{"compound": "NiPt", "space_group": "R-3m", "method": "MEAM (force field)", "cell volume per atom [A^3/atom]": 13.2}